{"formula": "the gas-phase dissociation TiCpH2 → TiH2 + Cp", "xc": "B2GP-PLYP-D3(BJ)//ωB97X-D3(BJ)", "remark": "not checked against measurements", "energy required to break the bond at T = 0 K [eV]": 4.22}
{"formula": "the gas-phase dissociation Si(O)H(OH) → SiO(OH) + H", "xc": "B2GP-PLYP-D3(BJ)//ωB97X-D3(BJ)", "remark": "not checked against measurements", "energy required to break the bond at T = 0 K [eV]": 3.67}
{"formula": "gas-phase diatomic CaH dissociating to Ca + H", "xc": "r2SCAN-D4//ωB97X-D3(BJ)", "remark": "not checked against measurements", "energy required to break the bond at T = 0 K [eV]": 2.06}
{"formula": "gas-phase dissociation HfCl2(OMe)2 → HfCl2(OMe) + OCH3", "xc": "r2SCAN-D4//ωB97X-D3(BJ)", "remark": "not checked against measurements", "energy required to break the bond at T = 0 K [eV]": 5.05}
{"formula": "F atom loss from gaseous IrF3(NH2) to form IrF2(NH2)", "xc": "ωB97M-V//ωB97X-D3(BJ)", "remark": "not checked against measurements", "energy required to break the bond at T = 0 K [eV]": 3.57}
{"formula": "the gas-phase dissociation GeMe(NH2) → GeMe + NH2", "xc": "B2GP-PLYP-D3(BJ)//ωB97X-D3(BJ)", "remark": "not checked against measurements", "energy required to break the bond at T = 0 K [eV]": 3.77}
{"formula": "gas-phase dissociation TaCl4(SMe) → TaCl3(SMe) + Cl", "xc": "B2GP-PLYP-D3(BJ)//ωB97X-D3(BJ)", "remark": "not checked against measurements", "energy required to break the bond at T = 0 K [eV]": 3.74}
{"formula": "gas-phase dissociation Mo(EtCp)2H → Mo(EtCp)2 + H", "xc": "r2SCAN-D4//ωB97X-D3(BJ)", "remark": "not checked against measurements", "energy required to break the bond at T = 0 K [eV]": 2.67}
{"formula": "gas-phase dissociation toluene → CH2Ph + H", "xc": "CCSD(T)//ωB97X-D3(BJ)", "remark": "not checked against measurements", "energy required to break the bond at T = 0 K [eV]": 3.85}
{"formula": "the gas-phase dissociation SiH3(vinyl) → SiH3 + C2H3", "xc": "B2GP-PLYP-D3(BJ)//ωB97X-D3(BJ)", "remark": "not checked against measurements", "energy required to break the bond at T = 0 K [eV]": 4.06}
{"formula": "gas-phase dissociation CoMe(CO) → Co(CO) + CH3", "xc": "PBE0-D3(BJ)//ωB97X-D3(BJ)", "remark": "not checked against measurements", "energy required to break the bond at T = 0 K [eV]": 2.80}
{"formula": "gas-phase dissociation TiCl3(NEt2) → TiCl3 + NEt2", "xc": "PBE0-D3(BJ)//ωB97X-D3(BJ)", "remark": "not checked against measurements", "energy required to break the bond at T = 0 K [eV]": 3.01}
{"formula": "gas-phase dissociation Si(OH)(OtBu)2 → Si(OtBu)2 + OH", "xc": "ωB97M-V//ωB97X-D3(BJ)", "remark": "not checked against measurements", "energy required to break the bond at T = 0 K [eV]": 3.28}
{"formula": "the gas-phase dissociation RuCpCl(CO) → RuCl(CO) + Cp", "xc": "B2GP-PLYP-D3(BJ)//ωB97X-D3(BJ)", "remark": "not checked against measurements; a ground state's spin is unsure", "energy required to break the bond at T = 0 K [eV]": 4.45}
{"formula": "the gas-phase dissociation AlMe2(SH) → AlMe(SH) + CH3", "xc": "CCSD(T)//ωB97X-D3(BJ)", "remark": "not checked against measurements", "energy required to break the bond at T = 0 K [eV]": 3.52}
{"formula": "gas-phase dissociation SbHMe → SbH + CH3", "xc": "r2SCAN-D4//ωB97X-D3(BJ)", "remark": "not checked against measurements", "energy required to break the bond at T = 0 K [eV]": 2.05}
{"formula": "F atom loss from gaseous HfFCl2 to form HfCl2", "xc": "r2SCAN-D4//ωB97X-D3(BJ)", "remark": "not checked against measurements", "energy required to break the bond at T = 0 K [eV]": 7.02}
{"formula": "gas-phase dissociation ZnMe(CH2Ph) → Zn(CH2Ph) + CH3", "xc": "B2GP-PLYP-D3(BJ)//ωB97X-D3(BJ)", "remark": "not checked against measurements", "energy required to break the bond at T = 0 K [eV]": 2.99}
{"formula": "gas-phase dissociation Hf(NMe2)2(OH)2 → Hf(NMe2)2(OH) + OH", "xc": "ωB97M-V//ωB97X-D3(BJ)", "remark": "not checked against measurements", "energy required to break the bond at T = 0 K [eV]": 5.76}
{"formula": "the gas-phase dissociation BH2(AsH3) → BH(AsH3) + H", "xc": "CCSD(T)//ωB97X-D3(BJ)", "remark": "not checked against measurements; a ground state's spin is unsure; a species has a lower, rearranged form; the neutral has a lower form", "energy required to break the bond at T = 0 K [eV]": 4.25}
{"formula": "H atom loss from gaseous TaH2Cl to form TaHCl", "xc": "ωB97M-V//ωB97X-D3(BJ)", "remark": "not checked against measurements; a ground state's spin is unsure", "energy required to break the bond at T = 0 K [eV]": 3.27}
{"formula": "gas-phase dissociation PMe2Ph → PMePh + CH3", "xc": "PBE0-D3(BJ)//ωB97X-D3(BJ)", "remark": "not checked against measurements", "energy required to break the bond at T = 0 K [eV]": 2.85}
{"formula": "I atom loss from gaseous WOI2 to form WOI", "xc": "B2GP-PLYP-D3(BJ)//ωB97X-D3(BJ)", "remark": "not checked against measurements", "energy required to break the bond at T = 0 K [eV]": 3.55}
{"formula": "gas-phase dissociation MePO3H2 → PO(OH)2 + CH3", "case": "parent molecule: methylphosphonic acid", "xc": "CCSD(T)//ωB97X-D3(BJ)", "remark": "not checked against measurements", "energy required to break the bond at T = 0 K [eV]": 3.99}